Ta2WCo [Fm-3m] / mBEEF / net spin moment: 0.30 μB/atom
orthorhombic Ta<sub>2</sub>HfAsP<sub>2</sub> [Amm2, no. 38], with the lattice vectors of Ta<sub>2</sub>NbAsP<sub>2</sub> / mBEEF / DOS within ~0.2 eV of E<sub>F</sub>: 0.619 states/eV per atom
orthorhombic Rb<sub>3</sub>CuI<sub>2</sub> [Immm, no. 71] / DD-RSH-CAM / theoretical E<sub>g</sub> (direct): 3.795 eV
hexagonal CaInAl [P-62m, no. 189] / DFT-PBEsol / mean atomic volume: 24.2 Å³ per atom
monoclinic AsSeBr [P2<sub>1</sub>/m, no. 11] / HSE06+D3(BJ) (remark: without LO-TO splitting) / top zone-centre optical mode: 274 1/cm
tetragonal Ag<sub>2</sub>CuSbS<sub>4</sub> [I-4, no. 82] / DFT-PBEsol (remark: without LO-TO splitting) / top zone-centre optical mode: 320 1/cm
monoclinic Ba<sub>2</sub>CaMgZn<sub>2</sub>Se<sub>6</sub> [C2/m, no. 12] / DFT-PBEsol (remark: doubtful: the cell and its end members may not have kept one structure) / alloy formation enthalpy from the Cmcm parent compounds BaCaZnSe<sub>3</sub> and BaMgZnSe<sub>3</sub>: -0.433 meV atom⁻¹
weberite Sr<sub>2</sub>Sb<sub>2</sub>O<sub>7</sub> / r²SCAN+rVV10 / mean atomic volume: 13.5 Å³ per atom